the Ag3Sn (100) surface (space group #44) (slab thickness = 4.7 Å) was studied in r²SCAN, where its mean nearest-neighbour distance equals 2.842 angstrom, its vertical distance between the film's topmost and bottommost nuclei equals 3.362 angstrom and its shortest interatomic distance d_min equals 2.810 angstrom.
Within r²SCAN, the Sc2Ir3Zn (10-10) surface (space group #164) (slab thickness = 11.5 Å) is found to have a mean nearest-neighbour distance of 2.622 angstrom, a vertical distance between the film's topmost and bottommost nuclei of 10.32 angstrom and a shortest interatomic distance d_min of 2.468 angstrom.
The (101) surface of Ba3Ti2O6 (space group I4/mmm) (3.9 Å film) was studied in r²SCAN, where its mean nearest-neighbour distance equals 2.070 angstrom, its vertical distance between the film's topmost and bottommost nuclei equals 2.815 angstrom and its shortest interatomic distance d_min equals 1.775 angstrom.
Within GGA-PBEsol, the (001) surface of VO (space group P4/nmm) (4.5 Å film) is found to have a mean nearest-neighbour distance of 1.996 angstrom, a vertical distance between the film's topmost and bottommost nuclei of 2.452 angstrom and a shortest interatomic distance d_min of 1.996 angstrom.
Within r2SCAN+D3(BJ), a sheet of HfSeTe (space group #6) (1-layer slab) is found to have a mean nearest-neighbour distance of 2.742 angstrom, a thickness excluding van der Waals radii of 3.641 angstrom, a lattice parameter along the a axis of 3.867 angstrom and a b-axis length of 6.691 angstrom.
Within HSE06+D3, a sheet of CaSn2O3 (space group Pnma) (2 layers) is found to have a mean nearest-neighbour distance of 2.115 angstrom, a thickness excluding van der Waals radii of 11.11 angstrom and an average interlayer spacing of 7.041 angstrom.
Within r²SCAN, the (11-20) surface of LaPdP (space group P63/mmc) (4.2 Å film) is found to have a mean nearest-neighbour distance of 2.579 angstrom, a vertical distance between the film's topmost and bottommost nuclei of 2.102 angstrom and a shortest interatomic distance d_min of 2.406 angstrom.
Within r²SCAN, the SrMgPd (100) surface (space group #62) (slab thickness = 11.3 Å) is found to have a mean nearest-neighbour distance of 2.844 angstrom, a vertical distance between the film's topmost and bottommost nuclei of 10.46 angstrom and a shortest interatomic distance d_min of 2.545 angstrom.
Within HSE, the YAlCO (11-20) surface (space group #166) (slab thickness = 3.4 Å) is found to have a mean nearest-neighbour distance of 1.919 angstrom, a vertical distance between the film's topmost and bottommost nuclei of 1.760 angstrom and a shortest interatomic distance d_min of 1.765 angstrom.
Within r²SCAN, the (010) surface of Y2ScZr3N6 (space group C2/m) (14.7 Å film) is found to have a mean nearest-neighbour distance of 2.236 angstrom, a vertical distance between the film's topmost and bottommost nuclei of 13.41 angstrom and a shortest interatomic distance d_min of 2.123 angstrom.
Within r²SCAN, the Mg2Ga2Al3 (110) surface (space group #12) (slab thickness = 11.2 Å) is found to have a mean nearest-neighbour distance of 2.609 angstrom, a vertical distance between the film's topmost and bottommost nuclei of 9.736 angstrom and a shortest interatomic distance d_min of 2.469 angstrom.
Within r²SCAN, the Sc8RuCu2 (110) surface (space group #12) (slab thickness = 13.4 Å) is found to have a mean nearest-neighbour distance of 2.593 angstrom, a vertical distance between the film's topmost and bottommost nuclei of 12.97 angstrom and a shortest interatomic distance d_min of 2.404 angstrom.
The (110) surface of La2AsSe (space group P4/mmm) (15.2 Å film) was studied in r²SCAN, where its mean nearest-neighbour distance equals 3.016 angstrom, its vertical distance between the film's topmost and bottommost nuclei equals 12.42 angstrom and its shortest interatomic distance d_min equals 2.927 angstrom.
Within r²SCAN, the Nb4VRu (101) surface (space group #123) (slab thickness = 9.0 Å) is found to have a mean nearest-neighbour distance of 2.636 angstrom, a vertical distance between the film's topmost and bottommost nuclei of 7.834 angstrom and a shortest interatomic distance d_min of 2.526 angstrom.
Within r²SCAN, the Pd4Ni2Ge2Si (010) surface (space group #38) (slab thickness = 16.3 Å) is found to have a mean nearest-neighbour distance of 2.401 angstrom, a vertical distance between the film's topmost and bottommost nuclei of 14.94 angstrom and a shortest interatomic distance d_min of 2.284 angstrom.
Within r²SCAN, the La2AuCu (100) surface (space group #31) (slab thickness = 9.3 Å) is found to have a mean nearest-neighbour distance of 2.898 angstrom, a vertical distance between the film's topmost and bottommost nuclei of 7.162 angstrom and a shortest interatomic distance d_min of 2.734 angstrom.
the FeRh2Pt (100) surface (space group #119) (slab thickness = 3.8 Å) was studied in r²SCAN, where its mean nearest-neighbour distance equals 2.536 angstrom, its vertical distance between the film's topmost and bottommost nuclei equals 1.886 angstrom and its shortest interatomic distance d_min equals 2.516 angstrom.
The (100) surface of Fe4Pt4Ni (space group I4/mmm) (8.1 Å film) was studied in GGA-PBEsol, where its mean nearest-neighbour distance equals 2.540 angstrom, its vertical distance between the film's topmost and bottommost nuclei equals 6.627 angstrom and its shortest interatomic distance d_min equals 2.432 angstrom.
Within GGA-PBEsol, the CoPtNi2Al2 (110) surface (space group #99) (slab thickness = 4.0 Å) is found to have a mean nearest-neighbour distance of 2.413 angstrom, a vertical distance between the film's topmost and bottommost nuclei of 2.427 angstrom and a shortest interatomic distance d_min of 2.378 angstrom.
the Fe2Ir3Zn (110) surface (space group #123) (slab thickness = 5.7 Å) was studied in GGA-PBEsol, where its mean nearest-neighbour distance equals 2.529 angstrom, its vertical distance between the film's topmost and bottommost nuclei equals 4.278 angstrom and its shortest interatomic distance d_min equals 2.471 angstrom.
Within HSE, the Ag2HgSiSe4 (100) surface (space group #121) (slab thickness = 11.7 Å) is found to have a mean nearest-neighbour distance of 2.387 angstrom, a vertical distance between the film's topmost and bottommost nuclei of 12.02 angstrom and a shortest interatomic distance d_min of 2.219 angstrom.
Within r²SCAN, the (101) surface of CaLa2Pd2 (space group P4/mbm) (12.7 Å film) is found to have a mean nearest-neighbour distance of 2.906 angstrom, a vertical distance between the film's topmost and bottommost nuclei of 11.67 angstrom and a shortest interatomic distance d_min of 2.775 angstrom.
the SrScIn (100) surface (space group #129) (slab thickness = 4.9 Å) was studied in r²SCAN, where its mean nearest-neighbour distance equals 2.991 angstrom, its vertical distance between the film's topmost and bottommost nuclei equals 2.815 angstrom and its shortest interatomic distance d_min equals 2.859 angstrom.
the inverse perovskite Ba3GeO (100) surface (space group #62) (slab thickness = 15.1 Å) was studied in r²SCAN, where its mean nearest-neighbour distance equals 2.784 angstrom, its vertical distance between the film's topmost and bottommost nuclei equals 14.18 angstrom and its shortest interatomic distance d_min equals 2.517 angstrom.